Calculated properties

According to DFT (PBE), PbGeSSe (space group R3m) has a formation energy of -0.37 eV per atom.
According to vdW-DF-cx, GaB3N2P2 (space group P-6m2) (remark: doubtful: it includes the strain energy of another functional's geometry) has a formation energy of 0.12 eV per atom.
According to DFT (PBE), ZnCd3N (space group Pm-3m) has a formation energy of 0.52 eV per atom.
According to DFT (PBE), Pb3CoHo5 (space group P63/mcm) has a formation energy of -0.47 eV per atom.
At the rev-vdW-DF2 level, SnBi2P2I2 (space group R3m) (remark: doubtful: it includes the strain energy of another functional's geometry) shows a formation energy of -0.09 eV per atom.
At the DFT (PBEsol) level, W2CGe (space group P63/mmc) shows a formation energy of 0.07 eV per atom.
According to MACE-MPA-0 (machine-learned potential), Co3Ir3MoNb (space group Pm) has a formation energy of -0.26 eV per atom.
According to SevenNet-l3i5 (machine-learned potential), SnRh2Mg (space group Fm-3m) has a formation energy of -0.65 eV per atom.
At the SCAN level, Pb3Hf2SnO9 (space group Cm) (remark: doubtful: it includes the strain energy of another functional's geometry) shows a formation energy of -2.41 eV per atom.
According to LAK, CsBiSeTe (space group Pmm2) (remark: doubtful: it includes the strain energy of another functional's geometry) has a formation energy of -0.56 eV per atom.
At the BLYP level, Mn2YBaO5 (space group P4/mmm) (remark: not the ground state; doubtful: it includes the strain energy of another functional's geometry) shows a formation energy of -2.67 eV per atom.
At the DFT (PBE) level, ordered Sc0.25In0.5Al0.25N (space group Cmmm) (remark: doubtful: it includes the strain energy of another functional's geometry) shows a formation energy of -0.45 eV per atom.
According to MS2, Al2PtCo (space group Imm2) (remark: doubtful: it includes the strain energy of another functional's geometry) has a formation energy of -0.79 eV per atom.
According to MACE-MPA-0+D3(BJ) (machine-learned potential), Sb2GeO5 (space group Cmc21) has a formation energy of -1.63 eV per atom.
According to PET-OMat-S (machine-learned potential), Ti3CN2 (space group C2/m) has a formation energy of -1.51 eV per atom.
According to DFT (PBEsol), aluminium monoxycarbide (space group P-6m2) has a formation energy of -1.22 eV per atom.